DFT results

bare Cu(111), surface Cu atom (bonded to 9 Cu, and to Sn of the adsorbate; level with the adsorbate-free surface's top heavy atom; one of 3 alike) beside reacted Sn(NMe2)4 (split into C6H18N3Sn (on Cu) and C2H6N (on Cu)), coverage 0.67 per nm² by r2SCAN on r2SCAN+rVV10 geometries (remark: other products may be lower) -> Bader atomic charge q(Cu) in the electronic ground state -0.08 e, Bader charge of Cu with the core hole (hole charge included) 0.42 e, initial-state Cu 2p3/2 CLS range over like atoms (max − min) 0.26 eV